Within binary-encounter-Bethe (BEB) theory on G0W0 levels//ωB97X-D3(BJ), gaseous Mo(N2) (name: (dinitrogen)molybdenum) (remark: not checked against measurements) is found to have an electron-impact ionization rate coefficient (Maxwellian electrons, kT = 2 eV) of 1.5e-15 m³/s, an electron-impact ionization rate coefficient (Maxwellian electrons, kT = 3 eV) of 6.9e-15 m³/s, an electron-impact ionization rate coefficient (Maxwellian electrons, kT = 5 eV) of 2.8e-14 m³/s and an electron-impact ionization rate coefficient (Maxwellian electrons, kT = 10 eV) of 9.8e-14 m³/s. The H-O pair (interstitial H and interstitial O) in RuAl (space group Pm-3m) (CsCl type structure, 108-site supercell, 2.30 Å apart, sharing 1 host neighbour, H beside 2 Ru and 2 Al, O beside 2 Al and 2 Ru) was studied in PBEsol on rescaled r2SCAN geometries (remark: not checked against measurements), where its binding energy (positive if they attract) equals 0.015 eV.